* PdF4 (space group I41md), (100) surface, 9.9 Å film: SevenNet-0 (machine-learned potential) specific surface energy 0.30 J/m²